Calculated properties

crystal; space group; case; method; remark; CBM effective mass [mₑ]; expt.
SrMgYTaO6; F-43m; -; optB86b-vdW; -; 0.87; -
C10H14O4Pt; P-1; pressurized to 1.5 GPa; HSE06; -; 2.20; -
C50H56F4N4O2; P-1; -; rVV10; -; 1.80; -
Ba2Bi2O5; P21/c; +0.75% uniaxial strain along [010]; PBEsol; -; 0.59; -
MgGa2SnO6; R3; -; HSE06; -; 0.27; -
Al4As3Sb; R3m; uniaxial strain ∥ [0001]: -2%; HSEsol; -; 0.31; -
Ga2SeS; P2/m; uniaxial strain ∥ [010]: +0.5%; AK13; -; 0.48; -
XeF2; I4/mmm; uniaxial strain ∥ [001]: +1.5%; rVV10; -; 1.28; -
C10H14N4O3; P-1; -; HSE12s; -; 1.45; -
In3Al3P4As2; P3m1; +3% biaxial strain in the (0001) plane; PBEsol; -; 0.08; -
SrAg2SeTe; P3m1; -; HSE06; -; 0.15; -
C4H11NO2S; Pmn21; +3.38% [100]/[001] shear strain; rVV10; -; 0.99; -
HgPb2SnS4; C2/m; -; r2SCAN; doubtful: the gap is so narrow that the bands may be inverted; 0.25; -
beta-Si3N4; -; uniaxial strain ∥ [0001]: -1.6%; PBEsol; doubtful; 0.69; Si3N4 (amorphous): electron mass = 0.5 m_e (film, approximate value)
C6H4FNO2; P-1; pressurized to 1.5 GPa; HSE06+D3; -; 1.99; -
GaSbSe; Cm; -; GLLB-SC; doubtful; 0.21; -